HSE06 on r²SCAN geometries predicts that an O atom (bonded to 2 In and 1 Zn at 1.86 to 2.06 Å) in amorphous InGaZnO4 of low density (5.53 g/cm³) (defect-free, quenched sample 8) (remark: such values missed their lab check; a learned potential made the glass) has a ¹⁷O quadrupolar coupling constant C_Q of 5.57 MHz.